At the DFT (PBEsol) level, RhIr2Cr(100) (I4/mmm) (5.7 Å thick) shows an average DOS within approximately ±0.2 eV of the Fermi level of 1.348 states/eV per atom, a degree of spin polarisation around EF of 10.74 % and a highest spin magnetic moment among all atomic sites of 2.583 Bohr magnetons.
At the TASK level, Pd5Rh(110) (P4/mmm) (3.9 Å thick) (remark: doubtful) shows an average DOS within approximately ±0.2 eV of the Fermi level of 1.840 states/eV per atom.
At the r2SCAN meta-GGA level, the (0001) surface of Fe2Ir3 (R-3m) (10.6 Å film) shows an average DOS within approximately ±0.2 eV of the Fermi level of 1.114 states/eV per atom, a degree of spin polarisation around EF of -19.05 % and a highest spin magnetic moment among all atomic sites of 3.261 Bohr magnetons.
At the DFT (PBEsol) level, In2Cu3Pd4(010) (C2/m) (8.1 Å thick) shows an average DOS within approximately ±0.2 eV of the Fermi level of 0.447 states/eV per atom.
At the HSEsol level, GaIrGe2(110) (Cmcm) (10.7 Å thick) shows an average DOS within approximately ±0.2 eV of the Fermi level of 0.187 states/eV per atom.
At the TM level, Ni2LaGeSb(110) (P4/nmm) (4.3 Å thick) shows an average DOS within approximately ±0.2 eV of the Fermi level of 0.775 states/eV per atom.
According to SOGGA, CuAg5 (P4/mmm) has an average DOS within approximately ±0.2 eV of the Fermi level of 0.276 states/eV per atom.
At the OFR2 level, Ca3Mg4 (I4/mmm) (remark: doubtful) shows an average DOS within approximately ±0.2 eV of the Fermi level of 0.559 states/eV per atom.
At the HISS level, the (10-10) surface of Mg3Y3Cu2Ga (P-62m) (19.3 Å film) shows an average DOS within approximately ±0.2 eV of the Fermi level of 0.492 states/eV per atom.
According to DFT (PBEsol), CuNiO2 (C2/m) has an average DOS within approximately ±0.2 eV of the Fermi level of 0.312 states/eV per atom, a ⟨vF⟩ of 2.469 10⁵ m/s, a degree of spin polarisation around EF of 83.16 % and a highest spin magnetic moment among all atomic sites of 1.098 Bohr magnetons.
At the HSE06 hybrid DFT level, ZnCoY2(110) (P4/mmm) (7.2 Å thick) (remark: doubtful) shows an average DOS within approximately ±0.2 eV of the Fermi level of 0.634 states/eV per atom.
At the HSE06 hybrid DFT level, AuPd2Sc3Mg3 (P-62m) shows an average DOS within approximately ±0.2 eV of the Fermi level of 0.679 states/eV per atom.